First-principles data

When C11b Cr2Al (space group I4/mmm) is calculated with optB86b-vdW, the density of states within about 0.2 eV of the Fermi energy is 0.865 states/eV per atom and the average band velocity magnitude at E_F is 2.701 10⁵ m/s.
When Zr₂Ru₃PtSi₃ (space group Amm2, orthorhombic) is calculated with MS-PBEl, the density of states within about 0.2 eV of the Fermi energy is 0.573 states/eV per atom.